Calculated properties

When Zr substituting for In in CsCl-type RhIn (space group Pm-3m) (12.5% Zr) is calculated with HSE06, the density of states within about 0.4 eV of the Fermi level is 0.407 states/eV per atom.